Calculated properties

crystal  case  theory  remark  energy of the final configuration relative to an isolated uncharged dangling bond, H2 in vacuum and a hole at the valence-band maximum of InAs [eV]
an In dangling bond (backed by two As and one O) near the interface of HfO2 on In-terminated InAs(001)  0.3 Å into the InAs from interface 1, the upper cation-terminated (001) face of InAs against HfO2, total charge +1, reaction: In-H + H on an anion → bare In + H2  HISS  one path at one site in one model; the atom ends bonded to another, not bare; an end point may not be fully relaxed; not checked against measurements  -1.08